First-principles data

DFT-HSE06 run on H2Cd2SO6 in C2/c, Ga on the Cd site, 1 in every 8 substituted finished: energy of substitution = 1.2 eV
DFT-r2SCAN run on 1T-platinum(IV) selenide in P-3m1, Bi on the Pt site, 1 in every 9 substituted (remark: doubtful: it includes the strain energy of another functional's geometry) finished: energy of substitution = 1.3 eV
BLYP run on BaSrTiSe4 in P21/m, Al on the Ti site, 1 in every 4 substituted (remark: doubtful: it includes the strain energy of another functional's geometry) finished: energy of substitution = 1.6 eV
DFT (LDA) run on C15 TiCo2, Ge on the Ti site, 1 in every 8 substituted (remark: doubtful) finished: energy of substitution = 0.8 eV
PET-OMat-S (machine-learned potential) run on Sr5Al6 in P-6m2, Ba on the Sr site (14-fold site), 1 in every 20 substituted finished: energy of substitution = 0.1 eV
SOGGA run on Ti3FeN in Cmcm, P substituting for N, 1 in 6 (remark: doubtful: it includes the strain energy of another functional's geometry) finished: energy of substitution = 3.1 eV
mBEEF run on Pt2Te3 in R-3m, Sb on the Pt site (next to 3 Pt and 3 Te), 1 in every 16 substituted (remark: doubtful: it includes the strain energy of another functional's geometry) finished: energy of substitution = 1.5 eV
DFT-r2SCAN run on In3Al2P5 in Cm, Sn on the Al site (site 1 of 2), 1 in every 6 substituted finished: energy of substitution = 1.9 eV
SevenNet-l3i5 (machine-learned potential) run on TaCoGe in F-43m, Ir substituting for Co, 1 in 8 finished: energy of substitution = -0.7 eV
SevenNet-0 (machine-learned potential) run on 6R-TaS2 in R3m, In substituting for Ta (site 1 of 2), 1 in 8 (remark: doubtful: it includes the strain energy of another functional's geometry) finished: energy of substitution = 2.5 eV
PET-OMAD-S (machine-learned potential) run on YB4 in P4/mbm, Sc substituting for Y, 1 in 8 finished: energy of substitution = 0.8 eV
DFT-HSE06 run on L12 Pd3Sn in Pm-3m, Ca on the Pd site, 1 in every 24 substituted (remark: doubtful) finished: energy of substitution = 0.1 eV
r2SCAN+D3(BJ)-ATM run on GaAlNP in Cm, S on the P site (site 2 of 3), 1 in every 9 substituted finished: energy of substitution = -0.4 eV
PET-OMAD-S (machine-learned potential) run on tungsten diarsenide in C2/m, Ge on the As site (6-fold site), 1 in every 24 substituted finished: energy of substitution = -0.1 eV
DFT (LDA) run on Sn2Sb2Te5 in P-3m1, Bi on the Sb site, 1 in every 8 substituted (remark: doubtful: it includes the strain energy of another functional's geometry) finished: energy of substitution = -0.2 eV
MACE-MPA-0 (machine-learned potential) run on Nb2Ni2GeSi in P4mm, Ti on the Nb site (next to 4 Ge, 4 Nb, 4 Ni and 1 Si), 1 in every 8 substituted finished: energy of substitution = -0.3 eV
DFT-PBEsol run on Fe11Si5 in Pm-3m, Co substituting for Fe (next to 3 Fe and 5 Si), 1 in 22 finished: energy of substitution = -0.1 eV
DFT-HSE06 run on Ba3AlO5 in I4/mcm, Rb substituting for Ba (10-fold site), 1 in 24 finished: energy of substitution = 5.2 eV
DFT-HSE06 run on tetragonal strontium titanium oxide, Ir on the Sr site, 1 in every 8 substituted finished: energy of substitution = 10.4 eV
DFT-PBEsol run on HfGe2 in P3212, Ta substituting for Hf, 1 in 9 finished: energy of substitution = 0.5 eV
r2SCAN+D3(BJ)-ATM run on BeSb2 in C2/c, Te on the Sb site (site 2 of 5), 1 in every 32 substituted finished: energy of substitution = 0.3 eV
r2SCAN+SOC run on MgCdZn2Te4 in Amm2, Cu on the Zn site, 1 in every 8 substituted (remark: doubtful: it includes the strain energy of another functional's geometry) finished: energy of substitution = 1.4 eV
r2SCAN+SOC run on Zr6RuBi2 in P31m, Sc on the Zr site (13-fold site), 1 in every 18 substituted (remark: doubtful: it includes the strain energy of another functional's geometry) finished: energy of substitution = -0.3 eV
r2SCAN+rVV10 run on MgNiSi in P4/nmm, Au on the Ni site, 1 in every 8 substituted finished: energy of substitution = 1.1 eV
PET-OMat-S (machine-learned potential) run on NbW2 in Fd-3m, Y on the Nb site, 1 in every 8 substituted finished: energy of substitution = -0.1 eV
MACE-MPA-0 (machine-learned potential) run on RhCoZnGa in F-43m, In on the Ga site, 1 in every 8 substituted finished: energy of substitution = 1.0 eV
DFT-r2SCAN run on Ti2Pd3 in C2/m, In on the Ti site, 1 in every 12 substituted (remark: doubtful: it includes the strain energy of another functional's geometry) finished: energy of substitution = 0.0 eV
DFT-HSE06 run on Ti3B4 in C2/m, Ag substituting for Ti (7-fold site), 1 in 15 finished: energy of substitution = 3.9 eV
PET-OMat-S (machine-learned potential) run on wurtzite-stannite Ag2HgSnSe4, Bi on the Ag site, 1 in every 8 substituted finished: energy of substitution = 0.7 eV
DFT-r2SCAN run on tantalum diboride in P-3m1, Ba on the Ta site, 1 in every 18 substituted finished: energy of substitution = 7.6 eV
r2SCAN+rVV10 run on Tl3SCl in C2/m, In on the Tl site (next to 3 S), 1 in every 18 substituted finished: energy of substitution = -0.1 eV
PET-MAD-S 1.6 (machine-learned potential) run on NaBC in P63/mmc, Si on the B site, 1 in every 18 substituted finished: energy of substitution = 1.2 eV